Calculated properties

With ωB97M-V//ωB97X-D3(BJ), we obtain for the gas-phase ligand exchange WOF4 + SiCl4 → WOClF3 + SiCl3F (remark: not checked against measurements; part of the path wasn't followed, so the barrier may be higher) a Δ‡H at 298 K referenced to the separated reactants (singlet reaction path) of 67.4 kJ/mol.
Calculations on interstitial H in amorphous Ga-Zn oxide (Ga:Zn = 1:2) with r²SCAN + transition-state theory (remark: a learned potential made the glass; the activation energy is too high, to judge by measurements) yield a σ(Ea) of the defect diffusivity across samples, q = +1, T = 100–400 °C of 0.16 eV.
With r²SCAN+rVV10//rev-vdW-DF2, we obtain for the Cl-transfer step from adsorbed BCl3 to the Rh(100) surface, BCl3* → BCl2* + Cl* (remark: the same calculation in rev-vdW-DF2 missed its lab check) a forward activation barrier from the adsorbed reactant of 0.08 eV and an apparent activation barrier, referenced to the gas-phase reactant of -1.94 eV.
With r²SCAN on r²SCAN+rVV10 geometries, we obtain for intact adsorbed (1,5-cyclooctadiene)(ethylcyclopentadienyl)iridium on α-cristobalite SiO2(101) with 4.9 Q³ silanols/nm² (coverage 0.61 per nm²) an adsorbate-induced vacuum level shift relative to the adsorbate-free surface of -0.58 eV.